When ZrO2:(Gd,Nb) in the polar Pca2₁ phase, on 6.25% and 6.25% of cation sites respectively (no applied stress, random alloy modelled by one Zr28Gd2Nb2O64 SQS, single-domain, axis convention: 1 the longest axis, 3 parallel to P on the fluorite-referenced branch) is calculated with r²SCAN (remark: not checked against measurements), the elastic constant C44 is 82 GPa, the elastic constant C55 is 77 GPa and the elastic constant C66 is 114 GPa.
When vacancy-compensated Ca-doped Pca2₁ ZrO2, Ca on 3.12% of cation sites and vacancies on 1.56% of O sites ((001) thin film under -3% epitaxial strain, equal biaxial, one Zr31CaO63 SQS supercell, single-domain, Cartesian 1 along the longest lattice vector of the polar cell, 3 along +P with fluorite as the zero of polarization) is calculated with r²SCAN (remark: not checked against measurements), the elastic constant C44 is 87 GPa, the elastic constant C55 is 92 GPa and the elastic constant C66 is 135 GPa.
When polar orthorhombic (Pca21) Hf0.5Zr0.5O2 with Lu on 6.25% of the cation sites and Ta on 6.25% of the cation sites (stress-free, one quasi-random Hf14Zr14Lu2Ta2O64 cell, single domain, axis 1 the long one and 3 along the polarization as counted from fluorite) is calculated with r²SCAN (remark: not checked against measurements), the elastic constant C44 is 90 GPa, the elastic constant C55 is 86 GPa and the elastic constant C66 is 126 GPa.
We ran LDA on vacancy-compensated Eu-doped Pca2₁ HfO2, Eu on 12.5% of cation sites and vacancies on 3.12% of O sites (no applied stress, random alloy modelled by one Hf28Eu4O62 SQS, single-domain, axis convention: 1 the longest axis, 3 parallel to P on the fluorite-referenced branch) (remark: not checked against measurements) and found that its elastic constant C44 is 76 GPa, its elastic constant C55 is 65 GPa and its elastic constant C66 is 104 GPa.
When polar orthorhombic (Pca21) HfO2 with Nb on 6.25% of the cation sites and N on 3.12% of the anion sites (no applied stress, random alloy modelled by one Hf30Nb2O62N2 SQS, single-domain, axis convention: 1 the longest axis, 3 parallel to P on the fluorite-referenced branch) is calculated with HSE (remark: not checked against measurements), the elastic constant C44 is 98 GPa, the elastic constant C55 is 88 GPa and the elastic constant C66 is 131 GPa.
We ran r²SCAN on polar orthorhombic (Pca21) ZrO2 with Sc on 6.25% of the cation sites and compensating vacancies on 1.56% of the O sites ((001) film at -3% biaxial strain, one quasi-random Zr30Sc2O63 cell, single domain, axis 1 the long one and 3 along the polarization as counted from fluorite) (remark: not checked against measurements) and found that its elastic constant C44 is 83 GPa, its elastic constant C55 is 93 GPa and its elastic constant C66 is 136 GPa.
We ran GGA-PBEsol on polar orthorhombic (Pca21) HfO2 with Zr on 75% of the cation sites, with the dopants filling adjacent cation planes in turn, normal to the polar phase's b axis (stress-free, Zr24Hf8O64 cell, single domain, axis 1 the long one and 3 along the polarization as counted from fluorite) (remark: not checked against measurements) and found that its elastic constant C44 is 84 GPa, its elastic constant C55 is 87 GPa and its elastic constant C66 is 125 GPa.
When ZrO2:(La,Ta) in the polar Pca2₁ phase, on 6.25% and 6.25% of cation sites respectively ((001) thin film under -2% epitaxial strain, equal biaxial, one Zr28La2Ta2O64 SQS supercell, single-domain, Cartesian 1 along the longest lattice vector of the polar cell, 3 along +P with fluorite as the zero of polarization) is calculated with LDA (remark: not checked against measurements), the elastic constant C44 is 81 GPa, the elastic constant C55 is 91 GPa and the elastic constant C66 is 136 GPa.
We ran r²SCAN on polar o-phase (Pca21) Hf0.5Zr0.5O2 containing uncompensated O vacancies at a site concentration of 6.25% (no applied stress, random alloy modelled by one Hf16Zr16O60 SQS, single-domain, axis convention: 1 the longest axis, 3 parallel to P on the fluorite-referenced branch) (remark: not checked against measurements) and found that its elastic constant C44 is 90 GPa, its elastic constant C55 is 89 GPa and its elastic constant C66 is 129 GPa.
We ran r²SCAN on polar orthorhombic (Pca21) Hf0.5Zr0.5O2 with Mn on 9.38% of the cation sites and compensating vacancies on 4.69% of the O sites (stress-free, one quasi-random Zr15Hf14Mn3O61 cell, single domain, axis 1 the long one and 3 along the polarization as counted from fluorite) (remark: not checked against measurements) and found that its elastic constant C44 is 67 GPa, its elastic constant C55 is 62 GPa and its elastic constant C66 is 87 GPa.
We ran GGA-PBEsol on vacancy-compensated Sm-doped Pca2₁ ZrO2, Sm on 12.5% of cation sites and vacancies on 3.12% of O sites (no applied stress, random alloy modelled by one Zr28Sm4O62 SQS, single-domain, axis convention: 1 the longest axis, 3 parallel to P on the fluorite-referenced branch) (remark: not checked against measurements; a more distorted form of the stress-free polar phase is lower) and found that its elastic constant C44 is 64 GPa, its elastic constant C55 is 62 GPa and its elastic constant C66 is 91 GPa.
We ran LDA on polar orthorhombic (Pca21) ZrO2 with Er on 6.25% of the cation sites and compensating vacancies on 1.56% of the O sites ((111) film at -2% biaxial strain, one quasi-random Zr30Er2O63 cell, single domain, axis 1 the long one and 3 along the polarization as counted from fluorite) (remark: not checked against measurements) and found that its elastic constant C44 is 81 GPa, its elastic constant C55 is 85 GPa and its elastic constant C66 is 121 GPa.
We ran r²SCAN on Si-substituted Pca2₁ Hf0.5Zr0.5O2, 6.25% of cation sites ((111) thin film under -2% epitaxial strain, equal biaxial, one Hf15Zr15Si2O64 SQS supercell, single-domain, Cartesian 1 along the longest lattice vector of the polar cell, 3 along +P with fluorite as the zero of polarization) (remark: not checked against measurements) and found that its elastic constant C44 is 81 GPa, its elastic constant C55 is 28 GPa and its elastic constant C66 is 86 GPa.
We ran GGA-PBEsol on polar orthorhombic (Pca21) Hf0.5Zr0.5O2 with Ge on 3.12% of the cation sites (stress-free, one quasi-random Zr16Hf15GeO64 cell, single domain, axis 1 the long one and 3 along the polarization as counted from fluorite) (remark: not checked against measurements) and found that its elastic constant C44 is 83 GPa, its elastic constant C55 is 80 GPa and its elastic constant C66 is 119 GPa.
We ran LDA on polar orthorhombic (Pca21) HfO2 with N on 3.12% of the anion sites and F on 3.12% of the anion sites (no applied stress, Hf32O60N2F2 model cell, single-domain crystal, axis convention: 1 the longest axis, 3 parallel to P on the fluorite-referenced branch) (remark: not checked against measurements) and found that its elastic constant C44 is 93 GPa, its elastic constant C55 is 99 GPa and its elastic constant C66 is 138 GPa.
We ran LDA on polar orthorhombic (Pca21) Hf0.5Zr0.5O2 with Gd on 6.25% of the cation sites and compensating vacancies on 1.56% of the O sites ((001) film at +1% biaxial strain, one quasi-random Hf15Zr15Gd2O63 cell, single domain, axis 1 the long one and 3 along the polarization as counted from fluorite) (remark: not checked against measurements) and found that its elastic constant C44 is 84 GPa, its elastic constant C55 is 79 GPa and its elastic constant C66 is 112 GPa.
When vacancy-compensated Ca-doped Pca2₁ HfO2, Ca on 3.12% of cation sites and vacancies on 1.56% of O sites ((111) thin film under +1% epitaxial strain, equal biaxial, one Hf31CaO63 SQS supercell, single-domain, Cartesian 1 along the longest lattice vector of the polar cell, 3 along +P with fluorite as the zero of polarization) is calculated with LDA (remark: not checked against measurements), the elastic constant C44 is 88 GPa, the elastic constant C55 is 86 GPa and the elastic constant C66 is 123 GPa.
When vacancy-compensated Mg-doped Pca2₁ HfO2, Mg on 3.12% of cation sites and vacancies on 1.56% of O sites ((001) thin film under -1% epitaxial strain, equal biaxial, one Hf31MgO63 SQS supercell, single-domain, Cartesian 1 along the longest lattice vector of the polar cell, 3 along +P with fluorite as the zero of polarization) is calculated with LDA (remark: not checked against measurements), the elastic constant C44 is 91 GPa, the elastic constant C55 is 98 GPa and the elastic constant C66 is 139 GPa.
When polar orthorhombic (Pca21) ZrO2 with Gd on 12.5% of the cation sites and Nb on 12.5% of the cation sites (stress-free, one quasi-random Zr24Gd4Nb4O64 cell, single domain, axis 1 the long one and 3 along the polarization as counted from fluorite) is calculated with GGA-PBEsol (remark: not checked against measurements), the elastic constant C44 is 74 GPa, the elastic constant C55 is 71 GPa and the elastic constant C66 is 108 GPa.
When La-doped polar orthorhombic (Pca2_1) Hf0.5Zr0.5O2 with La on 6.25% of cation sites, compensating vacancies on 1.56% and uncompensated vacancies on 3.12% of the O sites (no applied stress, random alloy modelled by one Hf15Zr15La2O61 SQS, single-domain, axis convention: 1 the longest axis, 3 parallel to P on the fluorite-referenced branch) is calculated with GGA-PBEsol (remark: not checked against measurements; the gap is narrow, which makes responses unsure), the elastic constant C44 is 81 GPa, the elastic constant C55 is 76 GPa and the elastic constant C66 is 106 GPa.
We ran LDA on vacancy-compensated Al-doped Pca2₁ HfO2, Al on 12.5% of cation sites and vacancies on 3.12% of O sites (no applied stress, random alloy modelled by one Hf28Al4O62 SQS, single-domain, axis convention: 1 the longest axis, 3 parallel to P on the fluorite-referenced branch) (remark: not checked against measurements; a more distorted form of the stress-free polar phase is lower) and found that its elastic constant C44 is 83 GPa, its elastic constant C55 is 59 GPa and its elastic constant C66 is 107 GPa.
We ran r2SCAN+rVV10 on Hf0.5Zr0.5O2:(In,Ta) in the polar Pca2₁ phase, on 6.25% and 6.25% of cation sites respectively (no applied stress, random alloy modelled by one Hf14Zr14In2Ta2O64 SQS, single-domain, axis convention: 1 the longest axis, 3 parallel to P on the fluorite-referenced branch) (remark: not checked against measurements) and found that its elastic constant C44 is 91 GPa, its elastic constant C55 is 90 GPa and its elastic constant C66 is 130 GPa.
We ran LDA on vacancy-compensated Ni-doped Pca2₁ HfO2, Ni on 3.12% of cation sites and vacancies on 1.56% of O sites (no applied stress, random alloy modelled by one Hf31NiO63 SQS, single-domain, axis convention: 1 the longest axis, 3 parallel to P on the fluorite-referenced branch) (remark: not checked against measurements) and found that its elastic constant C44 is 89 GPa, its elastic constant C55 is 93 GPa and its elastic constant C66 is 130 GPa.
We ran HSE on polar orthorhombic (Pca21) HfO2 with Sb on 18.8% of the cation sites and compensating vacancies on 4.69% of the O sites (stress-free, one quasi-random Hf26Sb6O61 cell, single domain, axis 1 the long one and 3 along the polarization as counted from fluorite) (remark: not checked against measurements) and found that its elastic constant C44 is 79 GPa, its elastic constant C55 is 49 GPa and its elastic constant C66 is 93 GPa.